{"formula": "low-density a-InGaZnO4 (ρ = 4.75 g/cm³)", "case": "O atom (bonded to 1 In and 2 Zn at 1.91 to 2.06 Å), sample 5, generated by quenching, no defect introduced", "xc": "r2SCAN", "remark": "such values missed their lab check; a learned potential made the glass", "C_Q(¹⁷O) [MHz]": 5.31, "quadrupolar asymmetry parameter ηQ": 0.53}